Simulation summary

Q: What does r2SCAN+D3(BJ) give for Al1 B3 N4 (space group No. 44) (at 1.5 GPa)?
A: The largest Al–ligand distance in the first coordination shell is 1.688 angstrom and the volume change is -3.862 %.

Q: What does DFT-r2SCAN give for Ta3Al5 (space group Pmmm)?
A: The largest Al–ligand distance in the first coordination shell is 2.994 angstrom.

Q: What does DFT-PBEsol give for Al1 In1 P1 Sb1 (space group No. 25) (+2.4% uniaxial strain along [001])?
A: The largest Al–ligand distance in the first coordination shell is 2.642 angstrom and the mean ε$_{trans}$ is -0.791 %.

Task: estimate the DFT-PBE result for Al1 Lu4 Nb1 O10 (space group No. 9) (+3% biaxial strain in the (001) plane).
Answer: largest Al–ligand distance in the first coordination shell 1.851 angstrom and perpendicular strain ε$_{⊥}$ along the (001) normal -2.014 %

Q: What does DFT-r2SCAN give for Al1 Cu1 (space group No. 2) (+1% uniaxial strain along [001])?
A: The largest Al–ligand distance in the first coordination shell is 3.043 angstrom and the mean ε$_{trans}$ is -0.245 %.

Task: estimate the DFT-PBE result for AlSb (aluminum antimonide) (space group No. 59) (-1.6% biaxial strain in the (100) plane).
Answer: largest Al–ligand distance in the first coordination shell 2.925 angstrom and perpendicular strain ε$_{⊥}$ along the (100) normal 1.429 %

Task: estimate the DFT-PBEsol result for Al1 As3 Ga2 (space group No. 44) (-0.8% biaxial strain in the (001) plane).
Answer: largest Al–ligand distance in the first coordination shell 2.454 angstrom and perpendicular strain ε$_{⊥}$ along the (001) normal 0.755 %

Task: estimate the DFT-PBE result for Al2 Ga1 In1 N4 (space group No. 8) (-1.6% biaxial strain in the (001) plane).
Answer: largest Al–ligand distance in the first coordination shell 1.962 angstrom and perpendicular strain ε$_{⊥}$ along the (001) normal 1.214 %